Computed values

With rev-vdW-DF2, we obtain for a (101)-oriented surface of RhSn2 (space group I4/mcm) (4.2 Å film) (remark: doubtful: it includes the strain energy of another functional's geometry) a surface energy of 1.04 J/m2.

Calculations on a (110)-oriented surface of CuSnSb (space group F-43m) (9.1 Å film) with WC (remark: doubtful: it includes the strain energy of another functional's geometry) yield a surface energy of 0.58 J/m2.

With r2SCAN-L, we obtain for a (001)-oriented surface of VP4 (space group C2/m) (14.6 Å film) (remark: doubtful: it includes the strain energy of another functional's geometry) a surface energy of 1.30 J/m2.

With DFT (r2SCAN), we obtain for the (010) surface of PtAg (space group Pmmn) (7.1 Å film) (remark: doubtful) a surface energy of 1.25 J/m2.

With DFT (PBEsol), we obtain for a (010)-oriented surface of Hf3TaNb2C6 (space group C2/m) (14.4 Å film) a surface energy of 3.61 J/m2.

Calculations on a (010)-oriented surface of PbSnS2 (space group C2/m) (8.2 Å film) with HISS+SOC (remark: doubtful: it includes the strain energy of another functional's geometry) yield a surface energy of 0.06 J/m2.

With hybrid DFT (HSE06), we obtain for a (001)-oriented surface of marcasite-type NiSe2 (space group Pnnm) (5.4 Å film) (remark: doubtful: it includes the strain energy of another functional's geometry) a surface energy of 0.30 J/m2.

Calculations on a (101)-oriented surface of Sr8Ca (space group I4/mmm) (10.6 Å film) with DFT (PBEsol) yield a surface energy of 0.46 J/m2.

Calculations on the (101) surface of CrNi5 (space group P4/mmm) (9.5 Å film) with HSE12 (remark: doubtful: it includes the strain energy of another functional's geometry) yield a surface energy of 0.67 J/m2.

Calculations on a (110)-oriented surface of Sn4BiTe5 (space group I4/m) (7.0 Å film) with DFT (r2SCAN) yield a surface energy of 0.23 J/m2.

Calculations on the (11-20) surface of MoRuGe (space group P-6m2) (4.2 Å film) with rev-vdW-DF2 (remark: doubtful: it includes the strain energy of another functional's geometry) yield a surface energy of 2.19 J/m2.

Calculations on a (100)-oriented surface of Sr2As (space group I4/mmm) (9.5 Å film) with BEEF-vdW (remark: doubtful: it includes the strain energy of another functional's geometry) yield a surface energy of 0.39 J/m2.

With DFT (LDA), we obtain for the (001) surface of VW2Si6 (space group C222) (19.3 Å film) (remark: doubtful: it includes the strain energy of another functional's geometry) a surface energy of 2.45 J/m2.

With hybrid DFT (HSE06), we obtain for a (0001)-oriented surface of Mn3Ga4 (space group R-3m) (6.5 Å film) (remark: doubtful: it includes the strain energy of another functional's geometry) a surface energy of 0.84 J/m2.

With DFT (r2SCAN), we obtain for the (100) surface of TaVO5 (space group P4/n) (3.4 Å film) (remark: doubtful: it includes the strain energy of another functional's geometry) a surface energy of 1.66 J/m2.

Calculations on the (100) surface of Ag2S (space group P212121) (8.8 Å film) with hybrid DFT (HSE06) (remark: doubtful: it includes the strain energy of another functional's geometry) yield a surface energy of -0.01 J/m2.

With hybrid DFT (HSE06), we obtain for a (100)-oriented surface of Cd2SnSiP4 (space group I-4) (5.8 Å film) a surface energy of 0.74 J/m2.

Calculations on the (001) surface of Co2Ni (space group I41/amd) (20.7 Å film) with DFT (r2SCAN) (remark: doubtful: it includes the strain energy of another functional's geometry) yield a surface energy of 2.44 J/m2.

With DFT (PBEsol), we obtain for a (10-10)-oriented surface of V2Mo3Cr4 (space group P-3m1) (7.3 Å film) a surface energy of 3.51 J/m2.

Calculations on a (100)-oriented surface of Sc2SbSe (space group Pnma) (6.8 Å film) with DFT (r2SCAN) yield a surface energy of 1.24 J/m2.

With PET-OMat-S (machine-learned potential), we obtain for a (110)-oriented surface of Ir3Ni (space group Pmmm) (8.7 Å film) a surface energy of 2.13 J/m2.

Calculations on a (110)-oriented surface of Fr2NaInF6 (space group Fm-3m) (12.7 Å film) with HISS (remark: doubtful: it includes the strain energy of another functional's geometry) yield a surface energy of 0.31 J/m2.

Calculations on a (11-20)-oriented surface of Ru2CoNi3 (space group P3m1) (3.9 Å film) with DFT (PBEsol) yield a surface energy of 2.90 J/m2.

With DFT (PBEsol), we obtain for a (11-20)-oriented surface of Mn4AuC2As (space group P-6m2) (5.9 Å film) a surface energy of 2.03 J/m2.

With DFT (PBEsol), we obtain for a (010)-oriented surface of Fe2Nb2O7 (space group C2/m) (8.1 Å film) a surface energy of 0.42 J/m2.

Calculations on a (11-20)-oriented surface of PtAg3 (space group R-3m) (8.4 Å film) with DFT (r2SCAN) yield a surface energy of 1.31 J/m2.

With r2SCAN+rVV10, we obtain for the (100) surface of CsAlCl4 (space group Pnma) (17.5 Å film) a surface energy of 0.19 J/m2.

With DFT (PBEsol), we obtain for the (100) surface of BaMnN3 (space group Cmcm) (6.2 Å film) (remark: doubtful: the cells may differ in a second way, such as a distortion that only some of them made, so their differences needn't come from the stated change) a surface energy of 1.28 J/m2.

With DFT (r2SCAN), we obtain for a (110)-oriented surface of ordered NaBr0.2I0.8 (space group I4/mmm) (12.7 Å film) a surface energy of 0.12 J/m2.

Calculations on a (0001)-oriented surface of Cu3Si2 (space group R-3m) (9.8 Å film) with hybrid DFT (HSE06) (remark: doubtful: it includes the strain energy of another functional's geometry) yield a surface energy of 1.57 J/m2.

Calculations on a (001)-oriented surface of Zr2In (space group C2/m) (6.9 Å film) with PET-MAD-S 1.6 (machine-learned potential) yield a surface energy of 1.55 J/m2.

Calculations on the (100) surface of SrScSb (space group P4/nmm) (4.5 Å film) with DFT (r2SCAN) yield a surface energy of 0.78 J/m2.